Q: What does LDA give for Sn-substituted perovskite BaTiO3 (6 Sn on Ti sites per 8 formula units) (disorder modeled by one quasirandom supercell at zero stress) (remark: not checked against measurements)?
A: The ΔE vs. 0.25 BaTiO3 (perovskite) + 0.75 BaSnO3 (perovskite) is -1.8 meV per formula unit.